Crystal & Case & Theory & Remark & Defect–domain-wall binding energy (positive = attractive) [eV] & Energy difference between the two domains (absolute value) [eV] \\
\hline
Sn in place of Ti at the 180° domain wall on (100) in tetragonal BaTiO3 & with a and b clamped to SrTiO3, charge 0, defect at (0.5, 0.5, 0.5) of the non-polar parent's cell, one defect per 65 Å² of wall & HSE06 on r2SCAN+rVV10 geometries & not checked against measurements; the defect partly reverses its neighbours & 0.034 & 0.000 \\
F-on-O substitution at the (101) wall between head-to-tail 90° domains in tetragonal PbTiO3 & charge +1, defect at (0.5, 0.5, 0) of the non-polar parent's cell, one defect per 89 Å² of wall & LDA on r2SCAN+rVV10 geometries & not checked against measurements; the periodic cell distorts the wall's potential step; uncorrected for its images' field, which can attract the wall & 0.178 & 0.053 \\
La in place of Hf at the 180° domain wall on (010) in polar orthorhombic (Pca21) HfO2 & with the tetragonal pattern kept and the polar layers in register, charge -1, defect at (0, 0, 0) of the non-polar parent's cell, one defect per 106 Å² of wall & LDA on r2SCAN+rVV10 geometries & not checked against measurements; uncorrected for its images' field, which can attract the wall & 0.267 & 0.001 \\
W_Nb point defect in R3c LiNbO3, located at the 180° domain wall with wall plane (11-20) & the Y wall, charge +1, defect at (0.5, 0.5, 0.5) of the non-polar parent's rhombohedral cell, one defect per 82 Å² of wall & r2SCAN+rVV10 & not checked against measurements; uncorrected for its images' field, which can attract the wall & 0.034 & 0.000 \\